DFT results

Within optB86b-vdW, an ultrathin sheet of Bi2S2Te in R-3m, rhombohedral (3 layers) is found to have an E_vac − E_CBM of 5.0 eV.
Within r²SCAN+SOC, a neutral gallium interstitial in Ga4Cu3IrSr2 in P-4m2, tetragonal (30-atom cell, from the pure elements) (remark: doubtful: it includes the strain energy of another functional's geometry) is found to have a formation energy of 1.2 eV.
VYO3(0 0 1) surface in Pnma, orthorhombic (7.8 Å film) was studied in HSE06 hybrid DFT (remark: doubtful: it includes the strain energy of another functional's geometry), where its E_surf equals 1.6 J m-2.
Within MACE-MPA-0 (machine-learned potential), Sn3Pd12Ca in P4/mmm, tetragonal is found to have a bulk modulus of 130 GPa.
SrBa(10-10) surface in P-3m1, trigonal (7.4 Å film) was studied in r2SCAN meta-GGA, where its work function Φ equals 2.4 eV.
Zn3Cu2Ta(1 1 0) surface in P4/mmm, tetragonal (6.0 Å film) was studied in r2SCAN meta-GGA, where its D(E) averaged from about 0.2 eV below to about 0.2 eV above EF equals 0.573 states/eV per atom.
Within DFT-LDA, MnMg2Se3(1 0 0) surface in Imm2, orthorhombic (6.3 Å film) (remark: not the ground state) is found to have an ionization potential (IP) of 5.4 eV.
Within PBEsol+DMFT, Ru4VZr5(1 1 0) surface in P4/mmm, tetragonal (4.6 Å film) (remark: not the ground state) is found to have a largest local d moment surviving at long times in the paramagnet of 0.580 μ_B, a largest instantaneous d-electron local moment of 2.073 μ_B and a quasiparticle mass renormalization of 1.145.
VCsCl6(0 1 0) surface in C2/m, monoclinic (13.8 Å film) was studied in HSE06 hybrid DFT, where its mean nearest-neighbor separation equals 2.408 Å, its geometric slab thickness excluding atomic radii equals 14.26 Å and its minimum distance between any two atoms equals 2.203 Å.
Nb2TeSeS2 in Pm was studied in PET-MAD-S 1.6 (machine-learned potential) (remark: doubtful: it includes the strain energy of another functional's geometry), where its formation energy from the elements equals -1.0 eV per atom.
Neutral antisite niobium on the hafnium sublattice (site 2 of 3) in NbTa2Hf3N6 in P3m1, trigonal (48-atom cell, from the pure elements) was studied in DFT (PBEsol), where its formation energy equals 1.0 eV.
Al6CuRu3 in C2, monoclinic was studied in HSE06 hybrid DFT, where its D(E) averaged from about 0.4 eV below to about 0.4 eV above EF equals 0.256 states/eV per atom.
A (001) film of NiCu (about 12 Å thick, with Mn for the outermost Cu) was studied in HSE06 hybrid DFT, where its D(E) averaged from about 0.2 eV below to about 0.2 eV above EF equals 0.182 states/eV per atom, its spin polarisation in the vicinity of the Fermi level equals 21.05 % and its maximum site-projected spin moment equals 4.255 μ_B.
Within DFT (PBEsol), a neutral bromine monovacancy (11-fold site) in barium bromide in P31m, trigonal (27-atom cell) (remark: doubtful: the moment doesn't fit the electron count, so bands are partly filled on this k-mesh) is found to have a calculated largest gap near EF of 3.338 eV and a calculated energy separation between the highest filled and lowest empty states of 0.000 eV.
Within r²SCAN+D3(BJ), the (110) surface of Ba2LaRhO6 in Fm-3m (6.0 Å film) is found to have an E_vac − E_CBM of 3.1 eV.
Within PBEsol+SOC, epsilon-Ti2N in P42/mnm is found to have a D(E) averaged from about 0.4 eV below to about 0.4 eV above EF of 0.503 states/eV per atom.
Within TM, Sn8AgPd2 in C2/m, monoclinic is found to have a D(E) averaged from about 0.4 eV below to about 0.4 eV above EF of 0.436 states/eV per atom.
Within r2SCAN meta-GGA, a (110) film of CoGaGe (about 10 Å thick (on the ordered crystal's own axes), with Ni for the outermost Co) is found to have a work function Φ of 4.8 eV.
A neutral Au-on-Zn antisite in Mg2Sc2Au3Zn in P-4m2 (32-atom cell, from the pure elements) was studied in DFT (PBEsol), where its formation energy equals -0.9 eV.
CoFeCaC2(1 0 0) surface in I-4m2, tetragonal (8.5 Å film) was studied in DFT (PBEsol), where its work function Φ equals 4.3 eV.
Within r2SCAN meta-GGA, substitutional zirconium on the platinum site (next to 12 Pt) in CuPt7 in Fm-3m, cubic (1 in 28) is found to have a unit cell dimension a of 7.838 Å, an average distance from the dopant site to its 12 nearest neighbors of 2.769 Å and a change in average atomic volume of 1.001 %.
A neutral sulfur monovacancy (next to 2 Cu and 2 Rh) in Cu3Rh3S8 in R-3m, rhombohedral (28-atom cell, from the pure elements) was studied in HSE06 hybrid DFT (remark: doubtful: it includes the strain energy of another functional's geometry), where its formation energy equals 0.6 eV.
Within DFT (PBEsol), a neutral silicon interstitial in Ir4Y2GeSi3 in P-4m2, tetragonal (30-atom cell) is found to have a D(E) averaged from about 0.4 eV below to about 0.4 eV above EF of 0.400 states/eV per atom.
Within r2SCAN meta-GGA, In2SbAsSn2S2 in Pm, monoclinic is found to have a D(E) averaged from about 0.4 eV below to about 0.4 eV above EF of 0.104 states/eV per atom and a formation energy referenced to the R3m phases of InSbSnS and InAsSnS of 2.910 meV/atom.
Within DFT (PBEsol), V substituting for Mo in a sheet of MoTe2 (1 in 12) is found to have a work function Φ of 4.9 eV.
Al2NiRh(1 1 0) surface in Fm-3m, cubic (12.4 Å film) was studied in HSE06 hybrid DFT, where its work function Φ equals 4.9 eV.
Within r2SCAN meta-GGA, neutral antisite copper on the nickel sublattice in NiCoCuS4 in Imma, orthorhombic (28-atom cell) is found to have an average outward displacement of the defect's nearest neighbors of 0.065 Å and a largest displacement magnitude among host-lattice atoms of 0.074 Å.
Within r²SCAN+SOC, Mg2Ir5AlB2 in P4/mbm is found to have a D(E) averaged from about 0.4 eV below to about 0.4 eV above EF of 0.286 states/eV per atom.
In experiments on ZnO (P63mc), the ionisation energy is 7.82 eV (photoemission threshold). zinc(II) oxide(1 1 0) surface in I4/m, tetragonal (5.8 Å film) was studied in vdW-DF2, where its ionization potential (IP) equals 6.2 eV.
Pb3Ca2As3O12Br in P63/m, hexagonal was studied in MACE-MPA-0 (machine-learned potential), where its bulk modulus equals 58 GPa.
A neutral copper monovacancy (4-fold site) in Cu3AgSr2Sb4 in P-4m2, tetragonal (30-atom cell) was studied in r2SCAN meta-GGA, where its D(E) averaged from about 0.4 eV below to about 0.4 eV above EF equals 0.348 states/eV per atom.
Within LAK, P substituting for S (4-fold site) in Rh3S8 in R-3 (1 in 24) (remark: doubtful: it includes the strain energy of another functional's geometry) is found to have a substitution energy of -1.1 eV.